1. TiIrPdCu (F-43m, #216): optB86b-vdW electronic DOS in a window of about ±0.2 eV centered on the Fermi energy 0.332 states/eV per atom, ⟨vF⟩ 3.866 10⁵ m/s
2. BaIrNiCu (R3m, #160), under biaxial strain of +1.6% in the (0001) plane, other dimensions fixed: r²SCAN+rVV10 electronic DOS in a window of about ±0.2 eV centered on the Fermi energy 0.567 states/eV per atom, ⟨vF⟩ 2.866 10⁵ m/s, E(ε) − E(0) 10.14 meV per atom, avg. in-plane stress (+ = tension) 4.722 GPa
3. Nb5Fe (P4/mmm): PBEsol electronic DOS in a window of about ±0.2 eV centered on the Fermi energy 0.954 states/eV per atom, spin polarisation of the electronic states near the Fermi level 5.84 %, shear modulus (VRH average) 41.34 GPa, VRH Young's modulus 115.7 GPa, c11 268.0 GPa, c12 170.9 GPa
4. AgSn3 (P4/mmm, #123): HSEsol+SOC electronic DOS in a window of about ±0.2 eV centered on the Fermi energy 0.418 states/eV per atom, ⟨vF⟩ 10.14 10⁵ m/s